Calculated properties

We ran HSE06 on Y2MgO2Se2 (R-3m) and found that its computed E_g (direct) is 3.69 eV.

When AlBe₃N₃ (P3̄1m) is calculated with HSE06, the computed E_g (direct) is 5.55 eV.

When ZnCoTaMg (F4̄3m) is calculated with HSE06, the computed E_g (direct) is 1.18 eV and the computed band gap including spin-orbit coupling is 0.82 eV.

We ran r2SCAN on Be4ZrN4 (P2/c) and found that its computed E_g (direct) is 2.46 eV.

When LiNa₂Si₂B₆ (P3̄m1) is calculated with HSE06, the computed E_g (direct) is 2.04 eV.

We ran r2SCAN+U on LiCoP2O7 (C2) and found that its computed E_g (direct) is 1.69 eV.

We ran r2SCAN on Be₂GeSi₅As₄ (Cm) and found that its computed E_g (direct) is 0.98 eV.

When Cd₆OHS₅Cl (P2₁/m) is calculated with HSE06+D3, the computed E_g (direct) is 2.34 eV, the computed band gap including spin-orbit coupling is 2.33 eV, the theoretical density is 4.76 g/cm3 and the E_hull (compound itself excluded from the hull) is 31 meV/atom.